First-principles data

With transition-state theory on r2SCAN+rVV10, we obtain for the etch step Cl2(g) → Cl (held as an anion, near the surface but with no covalent bond to it) + Cl (on the site's own Si and its neighbour Si), with the surface's Si-Si parted (the first reaction of Cl2 near the Si-Si back bond of (*Si)2(*SiCl)SiCl) on Si(100)-(2×1) passivated with one Cl per dimer atom (two per dimer) (surface area of 1.18 nm² per cell) (remark: this method missed its lab check on barriers; another bond may react more easily) a log10 of the rate in s⁻¹ at which a free site reacts over the barrier with the gas at 1 Torr, 25 °C of -6.1, a log10 of the rate in s⁻¹ at which a free site reacts over the barrier with the gas at 1 Torr, 250 °C of -2.4, a log10 of the rate in s⁻¹ at which a free site reacts over the barrier with the gas at 1 Torr, 600 °C of -0.4, a common logarithm of the elementary-step rate constant in s⁻¹ at 25 °C, referenced to the adsorbed state of 0.8 and a common logarithm of the elementary-step rate constant in s⁻¹ at 250 °C, referenced to the adsorbed state of 5.4. Calculations on the etch step (*O)3Si(NH2) + HF(g) → (*O)2SiF(NH2) + *OH (HF breaking the Si-O back bond) on (101)-oriented α-cristobalite SiO₂ with 4.9 single surface silanol groups per square nanometer (simulation cell of 1.63 nm²) with transition-state theory on RPBE//r2SCAN+rVV10 (remark: r2SCAN+rVV10 missed its lab check on barriers; a higher saddle may lie on the way) yield a log base 10 of the number of barrier crossings per second per open site from the gas at 250 °C and 1 Torr of -7.8, a log base 10 of the number of barrier crossings per second per open site from the gas at 600 °C and 1 Torr of -3.8, a decadic logarithm of the barrier-crossing rate constant in s⁻¹ from the adsorbed state at 25 °C of -14.0, a decadic logarithm of the barrier-crossing rate constant in s⁻¹ from the adsorbed state at 250 °C of -2.6 and a decadic logarithm of the barrier-crossing rate constant in s⁻¹ from the adsorbed state at 600 °C of 3.5.